Task: estimate the DFT-r2SCAN result for a (110) film of CsCl (about 8 Å thick, with Tl for the outermost Cs).
Answer: ionisation energy 6.33 eV